DFT results

c-elemental silicon, substitutional Sb neighboring the C interstitial, charge +2, spin 1/2, about Cs symmetry, nucleus: Si with 4 Si at 2.29 to 2.36 Å, 3.39 Å from the atom with the most spin, mean of 2 alike / hybrid DFT (HSE06) / net spin on the atom (in its Voronoi cell): 0.039 electrons / net s spin on the atom (in its PAW sphere): 0.004 electrons / net p spin on the atom (in its PAW sphere): 0.017 electrons / net d spin on the atom (in its PAW sphere): 0.001 electrons
homogeneous gas reaction in which Pt(CH₃)₂ oxidatively adds SiH₄ to afford PtH(SiH₃)(CH₃)₂ / ωB97X-D3(BJ) / Hirshfeld charge on the Pt in the first reactant: 0.17 e / Si-H distance (reacting bond in the second reactant): 1.48 Å / Si-H Mayer bond order (reacting bond in the second reactant): 0.96 / Hirshfeld charge on the Si in the second reactant: 0.29 e